[HSE06 (partly with r2SCAN force constants) + T-matrix and Boltzmann transport] 4H-carborundum, substitutional vanadium on the C site, 4H structure, vanadium shifted off the quasicubic carbon site to an interstitial-like position next to the vacancy, 1×10²⁰ defects per cm³ in the +3 charge state, ignoring scattering by free carriers, at 300 K in the relaxation time approximation (remark: the same calculation in r2SCAN missed its lab check on dopants that give free carriers; the defect's scattering is probably a little low; from a small supercell, whose images affect the defect strongly): frequency below which phonons contribute 50% of κ_L = 2.1 THz, phonon mean-free-path threshold below which 50% of heat conduction occurs = 2300 nm